Simulation summary

Task: estimate the TASK result for Al_Si near the interface of SiO2 with the polar (0001) and (000-1) faces of 4H-SiC (1.3 Å into the amorphous SiO2 from interface 2, the C face, (000-1), of 4H-SiC against SiO2, at a site bonded to 1 C + 3 O) (remark: one site in one model; shallow levels aren't counted).
Answer: most stable defect charge state at the valence-band edge of 4H-SiC 0.00 e and stable charge state at the CBM of 4H-SiC -1 e

Q: What does r²SCAN give for an extra carbon atom in an interstitial position near the Al2O3/SiC(0001) boundary (4H polytype) (4.4 Å into 4H-SiC from interface 1 (Si-face (0001), Al2O3/4H-SiC), 1 C + 2 Si bonds at q = +2, 1 C + 3 Si bonds at q = -2) (remark: one site in one model; shallow levels aren't counted)?
A: The most stable defect charge state at the valence-band edge of 4H-SiC is 2 e and the stable charge state at the CBM of 4H-SiC is -2 e.